## MnCdV₂O₇ (C2)
HSE results
remark: doubtful: it includes the strain energy of another functional's geometry
mixing enthalpy with respect to C2/m Mn₂V₂O₇ and C2/m Cd₂V₂O₇: -2.578 meV/atom